Calculated properties

α-Al2O3 (0001) (hydroxylated, bridging OH: 15.3 nm⁻²), Ga atom (in Cl3Ga; bonded to 3 Cl, and to O of the surface; one of 2 alike) of reacted Ga2Cl6 (split into 2 × Cl3Ga (on O)), coverage = 0.73/nm2 by HSE06 ΔSCF on r2SCAN+rVV10 geometries (remark: its lab check passed, but had no case like this; its calibration, in a metal, may not carry over; other products may be lower) => E_B(Ga 2p3/2) (adsorbate-free surface E_vac = 0, calibrated to one experimental line) 1122.85 eV
bare GaN(10-10), surface Ga atom (bonded to H and 3 N; 0.2 Å above the adsorbate-free surface's top heavy atom) beside reacted SiH4 (split into SiH3 (on N) and H (on Ga)), coverage 1.01 per nm² by PBEsol ΔSCF on r2SCAN+rVV10 geometries (remark: its lab check passed, but had no case like this; its calibration, in a metal, may not carry over; other products may be lower) => E_B(Ga 2p3/2) (adsorbate-free surface E_vac = 0, calibrated to one experimental line) 1121.92 eV
clean (010) surface of β-Ga2O3, surface Ga atom (bonded to 3 O, and to Cl of the adsorbate; 0.1 Å above the adsorbate-free surface's top heavy atom; Ga-O 1.77 to 1.91 Å, Ga-adsorbate Cl 2.31 Å; one of 2 alike) beside reacted HfCl4 (split into Cl3Hf (on Ga and O) and Cl (on Ga)), coverage = 0.73/nm2 by HSE06 ΔSCF on r2SCAN+rVV10 geometries (remark: its lab check passed, but had no case like this; the surface is metastable, as it has a lower form; its calibration, in a metal, may not carry over; other products may be lower) => E_B(Ga 2p3/2) (adsorbate-free surface E_vac = 0, calibrated to one experimental line) 1123.33 eV